Computed values

tetragonal BiIn2Au2Sb (P-4m2, #115) by r2SCAN meta-GGA -> lowest optical phonon at the zone centre (negative if imaginary) 38.16 cm⁻¹
rhombohedral Ga3BP4 (R3m, #160) by BEEF-vdW -> lowest optical phonon at the zone centre (negative if imaginary) 68.55 cm⁻¹
Si4GeSn3 (P-43m) by HSE06 hybrid DFT -> lowest optical phonon at the zone centre (negative if imaginary) 76.05 cm⁻¹
half-Heusler NiVSb, at 2.5 GPa by DFT-LDA -> lowest optical phonon at the zone centre (negative if imaginary) 216.8 cm⁻¹
tetragonal MoNaLiS4 (I-4, #82) by r2SCAN meta-GGA -> lowest optical phonon at the zone centre (negative if imaginary) 18.44 cm⁻¹, mean electronic relative permittivity 3.734, long-wavelength refractive index (mean over directions) 1.932
KLaO2 (P63/mmc) by SevenNet-0 (machine-learned potential) -> lowest optical phonon at the zone centre (negative if imaginary) 33.97 cm⁻¹
rhombohedral Al2Ga3P2Sb3 (R3m, #160) by HSE06 hybrid DFT -> lowest optical phonon at the zone centre (negative if imaginary) 38.71 cm⁻¹
PtNiCuAl3 (P4mm) by HSE06 hybrid DFT -> lowest optical phonon at the zone centre (negative if imaginary) 91.37 cm⁻¹
BiFeO3 (Pm) by CHGNet 0.3.0 (machine-learned potential) (remark: not the ground state) -> lowest optical phonon at the zone centre (negative if imaginary) 66.83 cm⁻¹
monoclinic divanadium pentasulfide (P2_1/m, #11), (001)-plane biaxial strain: +1% by rVV10 -> lowest optical phonon at the zone centre (negative if imaginary) 51.79 cm⁻¹
orthorhombic mercury(II) oxide by PET-OMAD-S+D3(BJ) (machine-learned potential) -> lowest optical phonon at the zone centre (negative if imaginary) 39.79 cm⁻¹
rhombohedral KRbBr2 (R-3m, #166) by DFT-LDA -> lowest optical phonon at the zone centre (negative if imaginary) 77.97 cm⁻¹, mean electronic relative permittivity 2.749, long-wavelength refractive index (mean over directions) 1.658, birefringence (extraordinary less ordinary index) 0.002